First-principles data

With CCSD(T)//ωB97X-D3(BJ), we obtain for the gas-phase dissociation SiMe2(SiH3) → SiMe2 + SiH3 (remark: not checked against measurements) a BDE at 0 K of 2.24 eV.
Calculations on In replacing Si (In_Si) in 4H-SiC in P63mc, #186 (4H polytype, charge 0, spin 1/2, on the hexagonal site of Si, about C1 symmetry, nucleus: Si with 4 C at 1.86 to 1.89 Å, 5.01 Å from the atom with the most spin) with PBEsol on HSE06 geometries (remark: rough, as it's sensitive to the k-mesh; the isotropic part lacks core polarization) yield an isotropic hyperfine constant a(²⁹Si) of 8.91 MHz and an axial spin-dipolar term b of the ²⁹Si A-tensor (A∥ = a_iso + 2b) of -2.13 MHz.
Calculations on a C atom (in C7H6O; bonded to 3 C) of reacted benzaldehyde (turned into C8H9O (with CH3 from the slab, on Si)) on amorphous SiO2 with 4.1 Si-CH3 groups/nm² (θ = 0.69 nm⁻²) with r2SCAN ΔSCF on r2SCAN+rVV10 geometries (remark: not checked against measurements; one small patch, and a learned potential made the glass; other products may be lower) yield a core-level C 1s binding-energy shift (relative to C bonded to 3 C in gaseous benzaldehyde) of -1.59 eV, an initial-state part of the C 1s shift (relative to C bonded to 3 C in gaseous benzaldehyde) of -0.72 eV and a final-state (screening) part of the C 1s shift (relative to C bonded to 3 C in gaseous benzaldehyde) of -0.87 eV.
With scalar-relativistic r2SCAN, we obtain for a pair of neutral B and Cs atoms in vacuum (lowest state found, E_int/Vnn, with Vnn the nuclear repulsion energy) (remark: not checked against measurements) a screening function Φ(R = 2 Å) of 0.000177, a screening function Φ(R = 2.2 Å) of -0.000329 and a screening function Φ(R = 2.4 Å) of -0.000645.
With DFT-HSE06, we obtain for B in an interstitial position (B_i) in monoclinic HfO2 (total magnetic moment 0 μB for q = +3 and 1 μB for q = +2, metastable configuration at q = +2) (remark: one charge is never the lowest (negative U); such values missed their lab check) an E_rel (q = +3, from the q = +2 geometry) of 1.14 eV, a dimensionless Huang–Rhys coupling constant S for the defect relaxing in charge state +3 from its charge +2 geometry of 33, an effective mode energy in charge state +3, one-dimensional +3/+2 configuration coordinate of 29 meV and an effective mode energy in charge state +2, one-dimensional +3/+2 configuration coordinate of 26 meV.
With HSE06+rVV10 on r2SCAN+rVV10 geometries, we obtain for one Mo atom on free-standing graphene with a divacancy whose 4 rim atoms are replaced by N and O in turn (remark: the same calculation in r2SCAN+rVV10 missed its lab check; a lower state that displaces an atom of the sheet isn't counted) a binding energy at the most stable site, relative to the free atom (positive = bound) of 3.81 eV and a ΔE at the most stable site, relative to an adatom on the defect-free sheet of -3.55 eV.
With r2SCAN+rVV10, we obtain for an O atom (in MoO2; bonded to Mo, and to 3 W of the surface; one of 2 alike) of the adsorbed product of the step MoO2Cl* → MoO2* + Cl* (earlier: MoO2Cl2 dissociates at its bond to Cl) on clean W(110) (θ = 0.88 nm⁻²) (remark: the product may have lower forms) a d_O-Mo of 2.17 Å, a shortest O–W bond length to the surface of 2.10 Å, a distance from O to the farthest surface W atom bonded to it of 2.19 Å and a vertical distance above the highest heavy atom of the adsorbate-free surface of 1.4 Å.
With DFT-r2SCAN, we obtain for off-center O_Si in Si1 Zr1 in Cmcm, #63 a relaxation volume V_rel calculated with a supercell of 192 lattice sites of -3.5 Å^3, a minimum interatomic distance between the defect atom and Zr of 2.02 Å, an off-center displacement of the O defect atom of 0.88 Å and a net atomic charge of the O defect atom from Bader analysis of -1.38 e.